Computed values

r²SCAN+rVV10 shifted to the HSE06 gap predicts that Mg10PtBi4 (space group I4/m) has a refractive index extrapolated to infinite wavelength of 4.29, an electronic part of the relative permittivity (εel) of 18.4, a refractive index at 589 nm of 4.11, a birefringence Δn at long wavelengths of 0.008, a birefringence at 589 nm of 0.190 and a direct absorption onset at α = 1 μm⁻¹ of 0.82 eV.

DFT (r2SCAN) gives La2Cu3AuGe4 (space group P-4m2) an average volume of lanthanum atoms by Bader partitioning of 21.6 Å^3, an average volume of copper atoms by Bader partitioning of 14.9 Å^3, an average volume of gold atoms by Bader partitioning of 22.6 Å^3 and an average volume of germanium atoms by Bader partitioning of 19.4 Å^3.

DFT (r2SCAN) predicts that Ta3CrB8 (space group P6/mmm) has an ε″ (interband, 3 eV) of 11 and an ε″ (interband, 5 eV) of 8.6.

r²SCAN+rVV10 predicts that SrBi3O4Cl3 (space group I4mm) has an average electron effective mass of 0.38 mₑ.

DFT (r2SCAN) predicts that K3LiHf2S6 (space group C2/m) has an E_coh (SOC) of 4.56 eV atom⁻¹.

DFT (r2SCAN) predicts that Sc5Al2Te2 (space group Cmce) has a DOS at the Fermi level (SOC included) of 0.84 per eV per atom.

DFT (r2SCAN) gives Sr3Pt4Al4 (space group I-43m) an Al quadrupolar coupling constant CQ (absolute value) of 3.62 MHz and a highest zero-field quadrupole resonance frequency of the Al nuclei of 1.09 MHz.

DFT (r2SCAN) gives RbHgF2 (space group Pm) a Rb 4p electron count per atom (filled states) of 6.0, a normalized first moment of the occupied Rb 4p projected density of states about the VBM of -8.71 eV, a Hg 5d electron count per atom (filled states) of 9.9, a normalized first moment of the occupied Hg 5d projected density of states about the VBM of -5.04 eV, a F 2p electron count per atom (filled states) of 5.8 and a normalized first moment of the occupied F 2p projected density of states about the VBM of -2.25 eV.